Computed values

Q: What does ωB97X-D3(BJ) give for gaseous W(CO)5(py)⁻ (doublet, anion of: pentacarbonyl(pyridine)tungsten)?
A: The highest Hirshfeld spin population on one carbonyl ligand is 0.02 and the Hirshfeld spin population on the pyridine ligand is 0.96.